Simulation summary

NiGa2 (space group I4/mmm) was studied in r²SCAN+rVV10, where its density equals 7.48 g/cm³, its energy above competing phases equals 32 meV/atom, its cohesive energy equals 3.99 eV/atom and its states at Fermi level equals 0.36 per eV per atom. Zr2N2S (space group P63/mmc) was studied in AFQMC on cohesion (with the RPA's size correction), where its cohesive energy by AFQMC equals 6.956 eV per atom and its share of the cohesive energy that comes from correlation equals 38 %. Within r²SCAN+U, Ca3MgMnO6 (space group R-3c) is found to have a bulk modulus of 133 GPa. Experiment gives Se (P3121) a mean surface energy of 0.291 J/m² (sessile drop). A (11-20) slab of trigonal selenium (space group P3_121) was studied in r²SCAN+rVV10, where its surface energy equals 0.2 J/m². Within r²SCAN+U, Li3V5O10 (space group P1) is found to have a volume of 10 Å³ per atom. Within DFT-r2SCAN, TmCu3Ni4O12 (space group Im-3) is found to have a volume of 9 Å³ per atom. Within DFT-r2SCAN, RhPSe (space group Pbca) is found to have a net magnetic moment of 0.0 μB per atom. Within DFT-r2SCAN, Ti4O3N (space group Pm-3m) is found to have a largest atomic moment of 0.73 μB, a magnetisation of 0.04 T and a size of the spin polarisation at Fermi level of 1 %.